EI fragmentation Si2H5 + e⁻ → [SiH3]⁺ + SiH2 + 2e⁻ (gas phase) by r²SCAN-D4//ωB97X-D3(BJ) (remark: not checked against measurements) -> minimum energy thermochemically required for the reaction at 0 K 10.99 eV
gas-phase DEA reaction MoO2I + e⁻ → MoO2 + I⁻ by PBE0-D3(BJ)//ωB97X-D3(BJ) (remark: not checked against measurements) -> minimum energy thermochemically required for the reaction at 0 K 0.23 eV
gas-phase dissociative ionization e⁻ + Ir(MeCp)(cod) → Ir(cod)⁺ + MeCp + 2 e⁻, cod: 1,5-cyclooctadiene by ωB97M-V//ωB97X-D3(BJ) (remark: not checked against measurements) -> minimum energy thermochemically required for the reaction at 0 K 10.90 eV
the gas-phase dissociative electron attachment e⁻ + BMe(PH3) → B(PH3)⁻ + CH3 by B2GP-PLYP-D3(BJ)//ωB97X-D3(BJ) (remark: not checked against measurements; a ground state's spin is unsure) -> minimum energy thermochemically required for the reaction at 0 K 2.98 eV
the gas-phase dissociative ionization e⁻ + MoCl2(PMe3) → MoCl2 + PMe3⁺ + 2 e⁻ by r²SCAN-D4//ωB97X-D3(BJ) (remark: not checked against measurements) -> minimum energy thermochemically required for the reaction at 0 K 9.31 eV
gas-phase ion-pair formation e⁻ + AlCl(NMe2) → Al(NMe2)⁺ + Cl⁻ + e⁻ by B2GP-PLYP-D3(BJ)//ωB97X-D3(BJ) (remark: not checked against measurements) -> minimum energy thermochemically required for the reaction at 0 K 7.61 eV
the gas-phase dissociative ionization e⁻ + TaCl4Br → TaCl3Br + Cl⁺ + 2 e⁻ by PBE0-D3(BJ)//ωB97X-D3(BJ) (remark: not checked against measurements) -> minimum energy thermochemically required for the reaction at 0 K 16.59 eV
gas-phase dissociative electron attachment e⁻ + SiH(NMe2)2 → SiH(NMe2)⁻ + NMe2 by B2GP-PLYP-D3(BJ)//ωB97X-D3(BJ) (remark: not checked against measurements) -> minimum energy thermochemically required for the reaction at 0 K 2.22 eV